Simulation summary

Compound	Symmetry	Case	Functional	Remark	Result
orthorhombic Fe2Rh2Pt5	#69	-	PET-OMat-S (machine-learned potential)	-	atomic volume 14.6 Å3/atom
orthorhombic Ti6TaIn5	#65	tin replacing indium (site 1 of 3), 20% Sn-doped	r2SCAN+SOC	-	density of states N(E) averaged over approximately E_F ± 0.4 eV 0.863 states/eV per atom
orthorhombic RbKPdBr4	#47	chlorine replacing bromine, site fraction 1/16	DFT-PBEsol	-	substitution energy -0.23 eV
trigonal Pt2In3	#164	molybdenum replacing indium (6-fold site), site fraction 1/18	hybrid DFT (HSE06)	-	density of states N(E) averaged over approximately E_F ± 0.4 eV 0.249 states/eV per atom; near-E_F spin polarization 9.49 %; net spin magnetisation per cell 3.432 μB; max. atomic spin moment m_s 2.703 μB
Ta3GeSi5	-	(001)-oriented slab, t_film ≈ 13 Å, surface ∥ parent {0001}_hex, Pt replacing the outermost Si	optB88-vdW	-	work function 5.09 eV
orthorhombic La5Pd2Al	#69	tin replacing aluminum, site fraction 1/4	MACE-MPA-0 (machine-learned potential)	-	substitution energy -1.18 eV
ZrTiGe	I4/mmm	(001) surface, 14.8 Å film	DFT (r2SCAN)	-	density of states N(E) averaged over approximately E_F ± 0.2 eV 1.007 states/eV per atom
trigonal SrZn2F6	#162	-	DFT (r2SCAN)	doubtful	hole eff. mass (directional harmonic avg.) 5.000 m0